Sc2GeTe in P63/mmc, #194
functional: r2SCAN+SOC
calculated band gap: 0.0 eV

BeZn4Se3Te2 in Imm2, -0.5% uniaxial strain along [010]
functional: PBEsol
energy relative to the unstrained cell: 0.148 meV/atom
uniaxial stress, positive in tension: -0.407 GPa

Ag5Cu in P4/mmm, #123
functional: PBEsol
energy of formation: 0.0 eV/atom

Mg5Li in P-62m
functional: LAK
density of states within about 0.2 eV of the Fermi level: 0.296 states/eV per atom

Al2PN in P4/mmm, #123
functional: TM
density of states within about 0.4 eV of the Fermi level: 0.161 states/eV per atom

GdSnC in P4/nmm, #129
functional: r²SCAN
lowest optical phonon at the zone centre (negative if imaginary): 45.60 cm⁻¹

Au2SbCuIn2 in P-4m2, #115
functional: SevenNet-l3i5 (machine-learned potential)
volume: 24 Å³/atom

TiWB in Cmcm
functional: PBEsol
bulk modulus: 254 GPa

Na2CuAg3Cl6 in C2, #5
functional: LDA
remark: doubtful: it includes the strain energy of another functional's geometry
energy of mixing from CuAgCl2 and NaAgCl2 in the P-4m2 structure: -2.543 meV/atom

LiCuC2 in P4/mmm, #123
functional: SevenNet-l3i5 (machine-learned potential)
bulk modulus: 57 GPa

Rh2CuInB in P4/mmm
functional: MACE-MPA-0 (machine-learned potential)
remark: without LO-TO splitting
top optical phonon: 558 cm-1

La3Y3InGa2Ge3 in C2, #5, +1.5% equibiaxial strain in (001)
functional: PET-OMat-S (machine-learned potential)
lowest optical phonon at the zone centre (negative if imaginary): 64.98 cm⁻¹

TaPd2Cu in I4/mmm
functional: HSE06
volume: 15 Å³/atom

Ti3In in Pm-3m, #221
functional: r2SCAN-L
density of states within about 0.2 eV of the Fermi level: 1.094 states/eV per atom

Ge5S3Se2 in R-3m, #166
functional: PET-MAD-S 1.6 (machine-learned potential)
shear modulus (Hill average): 35.70 GPa
Young's modulus (Hill average): 88.59 GPa
elastic constant C11: 101.9 GPa
elastic constant C12: 27.40 GPa
elastic constant C13: 42.07 GPa
elastic constant C33: 85.75 GPa

Cu2ZnGeTe4 in I-4
functional: optPBE-vdW
volume: 29 Å³/atom